{"formula": "Zr3ZnAl3", "sg": "No. 12", "xc": "r²SCAN", "elastic constant (C44) [GPa]": 119, "elastic constant (C55) [GPa]": 72.4, "elastic constant (C66) [GPa]": 81.2, "elastic constant (C15) [GPa]": 0.5, "elastic constant (C25) [GPa]": 7.9, "elastic constant (C35) [GPa]": -3.7}